We ran r2SCAN + spin-orbit coupling on valence-band holes in CaO3Sn2 [Pnma] and found that its highest power factor normalised by the relaxation time at 300 K is 12 ×10¹⁰ W/(m K² s), its highest power factor normalised by the relaxation time at 600 K is 26 ×10¹⁰ W/(m K² s) and its highest power factor normalised by the relaxation time at 900 K is 36 ×10¹⁰ W/(m K² s).

When valence-band holes in Ba3O7Ti2 [I4/mmm] is calculated with HSE06 + spin-orbit coupling, the highest power factor normalised by the relaxation time at 300 K is 32 ×10¹⁰ W/(m K² s), the highest power factor normalised by the relaxation time at 600 K is 45 ×10¹⁰ W/(m K² s) and the highest power factor normalised by the relaxation time at 900 K is 54 ×10¹⁰ W/(m K² s).

We ran HSE06 + spin-orbit coupling on electrons in Be2GeSiP4 [I-4] and found that its maximum PF/τ at 300 K with a Seebeck coefficient of at least 100 μV/K in magnitude is 2.3 ×10¹⁰ W/(m K² s) and its maximum PF/τ at 600 K with a Seebeck coefficient of at least 100 μV/K in magnitude is 24 ×10¹⁰ W/(m K² s).

We ran DFT-HSE06 on valence-band holes in low-temperature La2O6W (remark: The holes are so heavy that they may hop rather than move in bands, which the calculation assumes) and found that its highest power factor normalised by the relaxation time at 300 K is 5.9 ×10¹⁰ W/(m K² s), its highest power factor normalised by the relaxation time at 600 K is 6.1 ×10¹⁰ W/(m K² s) and its highest power factor normalised by the relaxation time at 900 K is 6.5 ×10¹⁰ W/(m K² s).

We ran HSE06 + spin-orbit coupling on electron transport in C2H6N4NaO4P [C2/c] and found that its highest power factor normalised by the relaxation time at 300 K is 6.6 ×10¹⁰ W/(m K² s), its highest power factor normalised by the relaxation time at 600 K is 14 ×10¹⁰ W/(m K² s) and its highest power factor normalised by the relaxation time at 900 K is 19 ×10¹⁰ W/(m K² s).

We ran HSE06 + spin-orbit coupling on electron transport in InLaO6W [P-31c] and found that its highest power factor normalised by the relaxation time at 300 K is 4.3 ×10¹⁰ W/(m K² s), its highest power factor normalised by the relaxation time at 600 K is 11 ×10¹⁰ W/(m K² s) and its highest power factor normalised by the relaxation time at 900 K is 16 ×10¹⁰ W/(m K² s).

We ran r2SCAN + spin-orbit coupling on electrons in Cd2SnSiAs4 [I-42m] (remark: The undoped crystal's own electrons and holes change the coefficient by 10 μV/K or more up to 10¹⁹ per cm³ at 300 K, up to 10¹⁹ at 600 K and up to 10²⁰ at 900 K, and the second set's often at heavier doping and lower temperature too. Those values hang on the gap, and on giving electrons and holes the same relaxation time. r2SCAN usually makes a gap too narrow) and found that its maximum PF/τ at 600 K with a Seebeck coefficient of at least 100 μV/K in magnitude is 13 ×10¹⁰ W/(m K² s) and its maximum PF/τ at 900 K with a Seebeck coefficient of at least 100 μV/K in magnitude is 28 ×10¹⁰ W/(m K² s).

We ran HSE06 + spin-orbit coupling on valence-band holes in Ag6O8SSi [I41/amd] and found that its highest power factor normalised by the relaxation time at 300 K is 4.3 ×10¹⁰ W/(m K² s), its highest power factor normalised by the relaxation time at 600 K is 9.8 ×10¹⁰ W/(m K² s) and its highest power factor normalised by the relaxation time at 900 K is 12 ×10¹⁰ W/(m K² s).